At the r2SCAN with semicore states level, an In atom (bonded to 5 O at 2.08 to 2.21 Å) in a-In-Ga-O (cation ratio In:Ga = 2:1) (defect-free, quenched sample 1) (remark: such values missed their lab check, which had only other elements; a learned potential made the glass) shows a quadrupole coupling constant C_Q of ¹¹⁵In of 255 MHz.

According to PBEsol (partly with r2SCAN force constants) + T-matrix, Cr on the B site in cubic boron arsenide (charge +1, 2 unpaired electrons) (remark: not checked against measurements; leaves out scattering by the defect's spin or reorientation; from a small supercell, whose images affect the defect strongly) has a resonant frequency of phonon–defect scattering of 2.8 THz.

At the HSE06 level, a W interstitial defect in zincblende silicon carbide (remark: a lower state may be missing; this method missed its lab check on levels) shows an emission FWHM at 300 K for electron capture in charge state +2 of 0.41 eV.

At the r2SCAN+rVV10 level, the reaction O-[C4H11Si]* + MoCl5 → O-MoCl4* + [C4H11Si]Cl at a full inhibitor layer of butylsilane (bound by SiH3(nBu) + H* → SiC4H11* + H2; 2.7 per nm²) on amorphous Al2O3 with 7.2 OH/nm² (1.11 nm² cell) (remark: not checked against measurements; one patch of a glass that a learned potential made; the separated products may be too high; the slab has a lower form) shows an overall reaction energy, separated reactants to separated products of -0.47 eV.

At the RPBE//r2SCAN+rVV10 level, the reaction O-InMe2* + O3 → O-InMe(CH2-OOOH)* (oxidant's insertion; following O-H* + InMe3 → O-InMe2* + CH4; the grafted In is bonded to one O and one OH of the surface) on alpha-cristobalite SiO2 (101) surface, single silanol coverage 4.9 /nm² (1.63 nm² cell) (remark: not checked against measurements) shows a reaction energy from separated reactants to product of -1.27 eV and an energy change from the separated reactants to the product, at the best site located of -1.43 eV.

According to harmonic transition-state theory on r2SCAN+rVV10//rev-vdW-DF2, the elementary step CH3CH2C(O)CCCHCHCH* + * → CH3CH2C(O)CCCHCHC* + H* on Mo(321) (remark: the same calculation in rev-vdW-DF2 missed its lab check on barriers) has a lg(k_fwd/s⁻¹) at 200 °C of 7.9, a lg(k_fwd/s⁻¹) at 300 °C of 8.8, a lg(k_fwd/s⁻¹) at 400 °C of 9.4 and a lg(k_rev/s⁻¹) at 300 °C, site-normalised, unit coverages of 2.6.

At the ωB97X-D3(BJ) level, gaseous Ta(iPr)Cl4 (name: tetrachloro(isopropyl)tantalum) shows a Hirshfeld charge on Ta of 0.62 e, a net charge on the isopropyl ligand from Hirshfeld population analysis of -0.04 e, a lowest Hirshfeld (stockholder) charge at any one chlorine centre of -0.17 e and a max. Hirshfeld charge on one Cl atom of -0.12 e.

According to LAK with a full core hole on r2SCAN geometries, an O atom (neighbours Ga at 1.83 Å (which has 5 O), In at 2.09 Å (6 O), In at 2.24 Å (6 O)) in a-In-Ga-O (cation ratio In:Ga = 1:1) (defect-free, quenched sample 4, 1 eV broadening, energy scale calibrated to ZnO's measured peak) (remark: such values missed their lab check; a learned potential made the glass) has a photon energy at which the O K-edge absorption cross section first reaches 0.25 Mb of 531.76 eV, a spectral centroid Ec of the oxygen K-edge absorption in the range 528 to 548 eV of 538.44 eV, an O K-edge XAS peak position (1st of 3 peaks) of 534.3 eV, an O K-edge absorption peak energy (2nd of 3 peaks) of 537.2 eV and a position of the 3rd of 3 oxygen K-edge X-ray absorption peaks of 545.8 eV.

At the r2SCAN on HSE06 geometries level, F on O's site next to interstitial F in monoclinic HfO2 (space group P21/c) (charge +1, spin 1/2, on the O site with 3 Hf at a mean 2.08 Å, about C1 symmetry, nucleus: Hf with 7 O at 2.04 to 2.24 Å, 4.24 Å from the atom with the most spin) (remark: a lower, rearranged state exists) shows a N↑ − N↓ in the atom's Voronoi cell of 0.006 electrons.

At the r²SCAN level, an O atom (bonded to 1 In and 3 Zn; 2.82 Å from the defect) at interstitial H (charge -1; as a hydroxyl; nearest metals Zn at 2.1 Å, In at 2.4 Å, Zn at 2.5 Å, Zn at 2.6 Å and Zn at 2.9 Å) in amorphous oxide with a metal composition of In:Ga:Zn = 5:1:6 (remark: not checked against measurements; a learned potential made the glass; the structure isn't a minimum in HSE06; it may ionize in a larger cell; metals trap two of the electrons, and in HSE06 such forms are almost never as stable as charge +1; includes a lasting rearrangement of the glass; without the cell's charged background, about 0.2 eV higher per unit of positive charge; with the core hole its sign may differ) shows an O 1s binding energy shift in the initial-state approximation, relative to the O mean in the pristine film of -0.12 eV and an initial-state O 1s core-level shift (CLS) from the same atom's binding energy in the pristine structure of 0.19 eV.

According to harmonic transition-state theory on rev-vdW-DF2, the reaction CH3* → CH2* + H* on Al-terminated θ-CuAl2(001) precovered with 4.1 CH3 per nm² (1.46 nm² cell) (remark: this method missed its lab check on clean surfaces' barriers; the surface itself rearranges) has a lg(k_fwd/s⁻¹) at 200 °C of -1.5, a lg(k_fwd/s⁻¹) at 300 °C of 0.9, a lg(k_fwd/s⁻¹) at 400 °C of 2.7 and a lg(k_rev/s⁻¹) at 300 °C, site-normalised, unit coverages of -0.9.

At the r2SCAN-D4//ωB97X-D3(BJ) level, the gas-phase reaction Si(OCH3)3(CH2CH2CH3) + SiH(OSiH3)3 → SiH(OCH3)2(CH2CH2CH3) + Si(OCH3)(OSiH3)3 (second reactant: a molecular model of a hydride; surface modeled: silica) (remark: not checked against measurements) shows a H(products) − H(reactants) at 298 K of -0.7 kJ mol⁻¹.